DFT results

HISS+SOC run on ordered Hg0.25Zn0.75Se (Pmn2_1, orthorhombic), Cd dopant on a Zn site (site 2 of 2), Cd doping level: 16.7% finished: theoretical largest gap near EF = 1.842 eV, theoretical energy separation between the highest filled and lowest empty states = 1.842 eV